Compound, Symmetry, Case, Theory, Remark, Result
GeSi5C2, Amm2, at 3 GPa, r2SCAN, -, average volume per atom 14.8 Å³/atom
monoclinic Br4ORbTa, "C2, no. 5", -, PBEsol, doubtful: it includes the strain energy of another functional's geometry, E_form -1.74 eV atom⁻¹
rhombohedral FeLa2O6Zn, "R-3, no. 148", at p = 5 GPa, HSE06, -, average volume per atom 11.3 Å³/atom
tetragonal F5HgNa2, "P4/mmm, no. 123", -, r2SCAN, -, density of states N(E) averaged over approximately EF ± 0.2 eV 0.530 states/eV per atom
SrBaTi2N4, P4mm, -, GW (G0W0 from r²SCAN), -, calculated minimum direct energy gap 2.003 eV
tetragonal O6Sc2Sr3, "I4/mmm, no. 139", -, rigid-ion Morse (force field), -, G_VRH 45.43 GPa; Young's modulus (Voigt–Reuss–Hill average) 119.2 GPa; elastic stiffness c11 188.5 GPa; elastic stiffness c12 127.3 GPa; elastic stiffness c13 46.43 GPa; elastic stiffness c33 159.6 GPa
trigonal CSiSn, "P-3m1, no. 164", "+3% [1-100] uniaxial strain, lateral dimensions fixed", r2SCAN, -, density of states N(E) averaged over approximately EF ± 0.2 eV 0.078 states/eV per atom; strain-induced change in total energy 10.01 meV atom⁻¹; uniaxial stress σ (positive in tension) 5.709 GPa
tetragonal C6Si5Sn, "P-4m2, no. 115", -, PET-OMat-S (machine-learned potential), -, G_VRH 155.7 GPa; Young's modulus (Voigt–Reuss–Hill average) 366.4 GPa; elastic stiffness c11 432.7 GPa; elastic stiffness c12 21.00 GPa; elastic stiffness c13 113.9 GPa; elastic stiffness c33 337.4 GPa
tetragonal Al2PtV, "P4/mmm, no. 123", -, PET-OMAD-S (machine-learned potential), -, G_VRH 73.25 GPa; Young's modulus (Voigt–Reuss–Hill average) 191.7 GPa; elastic stiffness c11 254.4 GPa; elastic stiffness c12 115.9 GPa; elastic stiffness c13 134.8 GPa; elastic stiffness c33 222.4 GPa
tetragonal BiI2LaO2, "P4mm, no. 99", -, SevenNet-l3i5+D3(BJ) (machine-learned potential), -, average volume per atom 25.7 Å³/atom
stannite CZGeS, -, "+2.4% [001] uniaxial strain, lateral dimensions fixed", PBEsol, without LO-TO splitting, top zone-centre optical mode 356 cm⁻¹
orthorhombic LaPdPt4, "Cmmm, no. 65", -, MACE-MPA-0 (machine-learned potential), -, E_form -0.73 eV atom⁻¹
tetragonal AuNiPd4, "P4/mmm, no. 123", -, PBEsol, -, frequency of the lowest Γ-point optical mode (negative values denote imaginary frequencies) 67.17 cm⁻¹
hexagonal Ag3Cu, "P-6m2, no. 187", -, LDA, -, elastic stiffness c33 253.6 GPa; elastic stiffness c44 33.87 GPa; Poisson's ratio (Voigt–Reuss–Hill average) 0.382; longitudinal sound speed in the polycrystalline material 4.298 km/s; polycrystalline shear wave velocity 1.875 km/s; ΘD (elastic) 256.2 K
Cs2LiAlCl6, Fm-3m, at 0.5 GPa, evGW0@r²SCAN, -, calculated minimum direct energy gap 7.201 eV
tetragonal CTa4, "I4_1/amd, no. 141", -, HSE06, -, average volume per atom 15.6 Å³/atom
AlBAs2, R3m, -3% uniaxial strain along [1-100], r2SCAN, -, average volume per atom 18.0 Å³/atom
rhombohedral As2HgNa2Rb2, "R-3m, no. 166", in the K2Na2HgAs2 lattice, evGW@r²SCAN, -, calculated electronic band gap 2.04 eV
tetragonal Au2HgSiTe4, "I-42m, no. 121", -, PBEsol, -, average volume per atom 30.2 Å³/atom
rhombohedral BBa2BrN2, "R-3m, no. 166", -, SG4, -, calculated minimum direct energy gap 3.053 eV
wurtzite boron antimonide, -, -, r2SCAN, doubtful, εs 11.1
rhombohedral I6Li2Sn, "R-3, no. 148", -, PET-OMAD-S+D3(BJ) (machine-learned potential), -, elastic stiffness c44 8.04 GPa; Poisson's ratio (Voigt–Reuss–Hill average) 0.281
monoclinic PSbSiZn, "Cc, no. 9", ε_biax = +0.75% in the (001) plane, CHGNet 0.3.0 (machine-learned potential), -, strain-induced change in total energy 0.372 meV atom⁻¹; average in-plane stress (tensile positive) 0.304 GPa
tetragonal Ag2CaCd2, "I4/mmm, no. 139", -, r2SCAN, -, average volume per atom 23.4 Å³/atom
trigonal VTe2 (vanadium(IV) telluride), "P-3m1, no. 164", -, r²SCAN+rVV10, -, calculated electronic band gap 0.00 eV
monoclinic BeBrI3Na2, "Cm, no. 8", -, r2SCAN, -, G_VRH 4.89 GPa; Young's modulus (Voigt–Reuss–Hill average) 12.54 GPa; Poisson's ratio (Voigt–Reuss–Hill average) 0.282; longitudinal sound speed in the polycrystalline material 2.162 km/s; polycrystalline shear wave velocity 1.192 km/s
rhombohedral K2Rb2SeTe, "R3m, no. 160", -, PBEsol, -, G_VRH 6.46 GPa; Young's modulus (Voigt–Reuss–Hill average) 16.91 GPa; maximum zone-centre phonon frequency ω_max of the modelled cell 109.9 cm⁻¹; ΔE_mix vs. R-3m Rb4SeTe and R-3m K4SeTe 7.137 meV atom⁻¹; Poisson's ratio (Voigt–Reuss–Hill average) 0.309; longitudinal sound speed in the polycrystalline material 2.829 km/s
trigonal LaPd2Sb2Zr, "P-3m1, no. 164", -, PBEsol, -, frequency of the lowest Γ-point optical mode (negative values denote imaginary frequencies) 52.44 cm⁻¹
trigonal C4Hf2MoSi, "P3m1, no. 156", -, PET-OMAD-S (machine-learned potential), -, G_VRH 45.24 GPa; Young's modulus (Voigt–Reuss–Hill average) 125.2 GPa; elastic stiffness c11 245.5 GPa; elastic stiffness c12 130.5 GPa; elastic stiffness c13 143.7 GPa; elastic stiffness c33 289.4 GPa
MgPtPdGe, Pmmm, -, PBEsol, -, average volume per atom 15.0 Å³/atom
tetragonal Bi2Ga3InP2, "P-4m2, no. 115", -, PBEsol, -, density of states N(E) averaged over approximately EF ± 0.2 eV 0.167 states/eV per atom
trigonal InSSbSe2, "P3m1, no. 156", "[11-20], [1-100] shear strain component = +4.5%", PET-OMAD-S+D3(BJ) (machine-learned potential), -, strain-induced change in total energy 4.308 meV atom⁻¹; shear stress 1.257 GPa